Calculated properties

Task: estimate the HSE result for Rh on In's site in bixbyite In2O3 (Ia-3) (charge +1, spin 1/2, on the In site with 6 O at a mean 2.18 Å, about Ci symmetry, nucleus: In with 6 O at 2.11 to 2.29 Å, 3.34 Å from the atom with the most spin, mean of 2 alike) (remark: the sign means little, as η is near 1).
Answer: C_Q(¹¹⁵In) -153 MHz and η_EFG 0.94

Q: What does HSE give for the sulfur–indium complex (S_O–In_Ga) in monoclinic Ga2O3 (charge +1, spin 1/2, on the O site with 3 Ga at a mean 1.91 Å and the Ga site with 6 O at a mean 2.00 Å, about C1 symmetry, nucleus: In with 5 O at 2.06 to 2.18 Å and 1 S at 2.53 Å, part of the defect, 2.53 Å from the atom with the most spin) (remark: this charge is never the stable one)?
A: The C_Q(¹¹⁵In) is 115 MHz, the η_EFG is 0.45, the integrated spin magnetization in the atom's Voronoi volume is 0.040 electrons, the site-projected net spin of s character (PAW sphere) is 0.003 electrons, the p-projected spin magnetization within the atom's PAW sphere is 0.013 electrons and the d-projected spin magnetization within the atom's PAW sphere is 0.014 electrons.

Task: estimate the HSE result for the vacancy–zinc complex (V_O–Zn_Ga) in Ga1 In1 O4 Zn1 (P2/m) (Ga and Zn ordered in rows, charge 0, spin 1/2, on the O site with 2 Ga and 2 Zn at a mean 1.99 Å, about Cs symmetry, nucleus: In with 6 O at 2.16 to 2.21 Å, 4.86 Å from the atom with the most spin, mean of 2 alike) (remark: this charge is never the stable one).
Answer: C_Q(¹¹⁵In) 153 MHz, η_EFG 0.74, integrated spin magnetization in the atom's Voronoi volume 0.002 electrons and site-projected net spin of s character (PAW sphere) 0.002 electrons

Q: What does DD-PBE0 on HSE06 geometries give for indium at the zirconium position in monoclinic ZrO2 (P21/c) (charge 0, spin 1/2, about C1 symmetry, nucleus: In with 6 O at 2.10 to 2.36 Å, part of the defect, 2.5 Å from the atom with the most spin) (remark: a lower, rearranged state exists)?
A: The C_Q(¹¹⁵In) is 160 MHz and the integrated spin magnetization in the atom's Voronoi volume is 0.001 electrons.